DFT results

transition-state theory on HSE06-D3(BJ)//r²SCAN+rVV10 with a CCSD(T) cluster correction run on Si(110) with a monolayer of H (one on each outermost Si atom), etch step (*Si)(*SiH)2SiH + CF2(g) → (*SiH)2SiH-CF2-*Si (CF2 inserting into the Si-Si back bond), simulation cell of 1.25 nm² (remark: r2SCAN+rVV10 missed its lab check on barriers) finished: log10 of the reaction rate per free site in s⁻¹ from the gas phase at 1 Torr and 25 °C = -28.4, log10 of the reaction rate per free site in s⁻¹ from the gas phase at 1 Torr and 250 °C = -15.7, log10 of the reaction rate per free site in s⁻¹ from the gas phase at 1 Torr and 600 °C = -8.8, log10 of the rate constant in s⁻¹ for passage from the adsorbed state through the TS at 25 °C = -20.3
transition-state theory on r²SCAN+rVV10 run on amorphous SiO2 with 4.1 OH per nm², etch step (*O)2SiF(OH) + HF(g) → (*O)2SiF2 + H2O(g) (HF replacing OH), at a site where one Si atom starts bonded to F at 1.59, O at 1.59, O at 1.61, O at 1.63 Å, 1.45 nm² cell (remark: this method missed its lab check on barriers; one patch of a glass that a learned potential made; one site of one small amorphous model; the reference surface relaxed to a lower form; the surface is metastable, as it has a lower form) finished: log10 of the reaction rate per free site (s⁻¹) from the gas at 1 Torr and 25 °C = -3.5, log10 of the reaction rate per free site (s⁻¹) from the gas at 1 Torr and 250 °C = -1.1, log10 of the reaction rate per free site (s⁻¹) from the gas at 1 Torr and 600 °C = 0.3, lg(k/s⁻¹) at 25 °C, reactant already adsorbed = -1.8, lg(k/s⁻¹) at 250 °C, reactant already adsorbed = 4.1, lg(k/s⁻¹) at 600 °C, reactant already adsorbed = 7.2